DFT results

Within WC, BaSrZr2O6 in Imm2 (remark: doubtful: it includes the strain energy of another functional's geometry) is found to have a formation energy of -3.38 eV/atom.